Computed values

crystal & space group & system & experimental value & theory & remark & result \\
\hline
YCrO$_3$ & R-3c & - & - & PBE & - & calculated smallest direct gap 1.609 eV \\
WS$_3$ & P4/ncc & - & - & PBEsol & - & volume 24.1 Å³/atom \\
Mg$_3$SeTe$_2$ & Imm2 & +0.75% biaxial strain parallel to (010) & - & CHGNet 0.3.0 (machine-learned potential) & - & lowest optical phonon at the zone centre (negative if imaginary) 43.99 cm⁻¹ \\
Ir$_2$B$_3$ & C2/m & under uniaxial strain of -0.75% in the [001] direction & - & PET-OMAD-S (machine-learned potential) & - & energy relative to the unstrained cell 0.507 meV/atom; uniaxial stress, positive in tension -2.150 GPa \\
Ca$_2$ScVO$_6$ & I4/m & +1% biaxial strain parallel to (001) & - & LDA & doubtful & hole mass (harmonic mean over directions) 0.742 m_e \\
CsKH$_6$GeO$_6$ & R3 & - & - & r2SCAN & doubtful & lattice constant c 12.33 Å \\
CdCr$_2$S$_4$ thiospinel & - & +1.5% biaxial strain parallel to (001) & - & PBE & doubtful & hole mass (harmonic mean over directions) 1.787 m_e \\
BaSn3O4 & - & sheet & - & PBEsol & - & calculated band gap 1.89 eV \\
BaS & P63/mmc & +1.6% uniaxial strain along [1-100] & unstrained BaS (phase not stated): band gap 3.81 eV (2 K, indirect, X-Γ) & HSE06@PBE & - & calculated band gap 3.28 eV \\
Fe$_3$SO$_6$ & R3 & - & - & LDA & doubtful: it includes the strain energy of another functional's geometry & formation energy -1.18 eV/atom \\
Ge$_2$SSe & Pmm2 & - & - & PET-OMat-S (machine-learned potential) & - & lowest optical phonon at the zone centre (negative if imaginary) -103.2 cm⁻¹ \\
HgSbSeS$_2$ & - & atomically thin sheet, in-plane strain: +1.6%, biaxial & - & HSE06@PBE & - & electron affinity 4.53 eV \\
wurtzite BP & - & under uniaxial strain of +3% in the [11-20] direction & unstrained BP (adamantine, F-43m): band gap 2.0 eV (300 K) & GW (G₀W₀@PBE) & - & calculated band gap 1.33 eV \\
cubic Na$_2$WO$_4$ & - & +0.8% biaxial strain parallel to (001) & - & PBEsol & - & hole mass (harmonic mean over directions) 4.190 m_e; energy relative to the unstrained cell 0.616 meV/atom; mean in-plane stress, positive in tension 0.900 GPa \\
CaAl$_2$HfO$_6$ & R32 & 5 GPa & - & r2SCAN & - & change in volume -2.331 % \\
Ga2PSb & P-4m2 & - & - & PBE & - & formation energy -0.21 eV/atom \\